Computed values

We ran r²SCAN on HSE06 geometries on Nb on Hf's site next to interstitial H in monoclinic HfO2 (P21/c) (charge +1, spin 1/2, about C1 symmetry, nucleus: Hf with 7 O at 2.04 to 2.24 Å, 3.38 Å from the atom with the most spin) and found that its net spin on the atom (in its Voronoi cell) is 0.008 electrons.
We ran PBEsol on HSE06 geometries on a defect pair of titanium replacing silicon and scandium replacing silicon in 4H-SiC (4H polytype, charge 0, spin 1/2, on the quasi-cubic site of Si and the quasi-cubic site of Si, about C1 symmetry, nucleus: Si with 4 C at 1.86 to 1.88 Å, 1.86 Å from the atom with the most spin, mean of 2 alike) and found that its net spin on the atom (in its Voronoi cell) is 0.007 electrons.